Computed values

Calculations on Al2 As1 Ga2 P3 (space group Pm) with DFT (PBEsol) yield a maximum phonon frequency at Γ (simulation cell) of 436.0 1/cm and an enthalpy of mixing ΔH_mix from the Pmn21 end members GaAlAs₂ and GaAlP₂ of 0.952 meV per atom. Experimentally, undoped ZnSe (phase not stated) has a band gap of 2.7 eV (300 K, direct; zincblende and wurtzite not distinguished). With DFT (PBEsol), we obtain for an In-on-Zn substitution (site 1 of 3) in 6H-ZnSe (sublattice concentration 1/18) a calculated max. energy gap near E_F of 0.989 eV and a calculated HOMO-LUMO energy gap ΔE_HL of 0.000 eV. With r2SCAN meta-GGA, we obtain for a neutral Hg monovacancy (site 1 of 2) in Cd2 Hg3 Mg1 S6 (space group Cm) (36-atom supercell) a mean radial displacement of the defect's first coordination shell (positive outward) of -0.137 Å and a maximum host-atom displacement of 0.193 Å. With EAM (force field), we obtain for the Ti1 W2 (110) surface (space group C2/m) (7.8-Å-thick slab) an E_surf of 2.28 J m-2. With CHGNet 0.3.0 (machine-learned potential), we obtain for the (10-10) surface of NiAs-type NiTe (space group P63/mmc) (3.4 Å film) an E_surf of 0.51 J m-2. Calculations on a (110)-oriented slab of Al1 As1 (ca. 8 Å thick, outermost arsenic exchanged for antimony) with DFT (PBEsol) yield an E_vac − E_VBM of 4.73 eV. With DFT (PBE), we obtain for Bi3 Lu2 O9 Y1 (space group P31m) (remark: doubtful: the cell and its end members may not have kept one structure) an enthalpy of mixing ΔH_mix from the P3m1 end members BiYO₃ and BiLuO₃ of 0.548 meV per atom. Calculations on Te substituting for Cl in Mg2PCl (space group R3m) (under +1.2% of biaxial strain in the (0001) plane (on the ordered crystal's own axes), 1 in 7) with DFT (PBEsol) (remark: doubtful: it includes the strain energy of another functional's geometry) yield a substitution energy E_sub of 1.60 eV. With WC, we obtain for the Ge2 N2 O1 (010) surface (space group Cmc2₁) (11.7-Å-thick slab) an electron affinity (EA) of 4.80 eV. With TPSS, we obtain for the (10-10) surface of α-LiAlO2 (space group R-3m) (8.2 Å film) a workfunction of 6.05 eV. Calculations on an As-on-Si substitution (site 2 of 2) in Ni1 P4 Si3 (space group I4̄2m) (sublattice concentration 1/12) with r2SCAN meta-GGA yield a substitution energy E_sub of 1.76 eV. When PdPb2 (I4/mcm) is measured, a = 6.849, c = 5.833 Å (CuAl2 type, X-ray diffraction). With DFT (PBE), we obtain for PdPb2 (space group I4/mcm) an a of 7.020 Å, a c-axis length of 5.938 Å, a density of 11.82 g cm⁻³, an average nearest-neighbor distance of 3.002 Å and a separation of the closest pair of atoms of 2.969 Å. With optB88-vdW, we obtain for a Sb-on-W substitution in Se3 Ta1 Te1 W1 (space group P3m1) (sublattice concentration 1/4) (remark: doubtful: it includes the strain energy of another functional's geometry) a substitution energy E_sub of 3.06 eV. With DFT (PBE), we obtain for the C2 N3 Ti5 (010) surface (space group Immm) (4.3-Å-thick slab) an E_surf of 1.49 J m-2. Calculations on the Ge1 Si1 (100) surface (space group Pmna) (4.0 Å thick hydrogen-passivated film) with HSE06@PBE yield a calculated smallest direct gap of 2.705 eV. Calculations on the (110) surface of ScInN2 (space group P4/mmm) (11.4 Å film) with LAK yield an E_vac − E_VBM of 3.89 eV.